[r²SCAN] Sb impurity at the Σ7 (21-30)[0001] symmetric tilt grain boundary in hexagonal close-packed Ru, replacing Ru at the most compressed boundary site, coverage of one solute atom per 0.61 nm² (remark: this method missed its lab check): segregation energy from a substitutional site in bulk Ru (negative if bound) = -0.71 eV